Computed values

compound & system & method & remark & surface stress along the cell's 5.06 Å edge (positive if tensile) [N/m] & surface stress perpendicular to the cell's 5.06 Å edge (positive if tensile) [N/m] & magnitude of the shear surface stress along the cell's 5.06 Å edge [N/m] \\
\hline
isolated slab with 8 metal-atom layers built from bulk P42/nmc Hf$_{0.5}$Zr$_{0.5}$O$_{2}$ in the (112) orientation & orientation referred to a 3.6 Å × 3.6 Å × 5.2 Å cell, cation planes alternately Hf and Zr, 1 surface O replaced 1:1 with NH per 37 Å² on each face & r²SCAN+rVV10 & not checked against measurements; it may have no barrier to the lower form; only metastable & -2.69 & 8.58 & 0.26 \\